In vacancy near the interface of Al2O3 on cation-terminated In0.5Ga0.5As(001), 9.3 Å into the In0.5Ga0.5As from interface 2, the lower cation-terminated (001) face of In0.5Ga0.5As against Al2O3, at a site bonded to 4 As by TASK (remark: one site in one model; one charge is only metastable; the defect moves or rebonds away from this site; not converged with the cell's size; the same calculation in HSE06 missed its lab check) => transition level above valence band of In0.5Ga0.5As (0/-1) -0.23 eV
arsenic vacancy with added fluorine near the interface of pseudomorphic In0.5Ga0.5As on InP(001), in the In0.5Ga0.5As, 0.8 Å away from interface 1 by HSE06 (remark: one site in one model; its depth differs with its charge; this method missed its lab check) => transition level above valence band of In0.5Ga0.5As (+2/0) 0.21 eV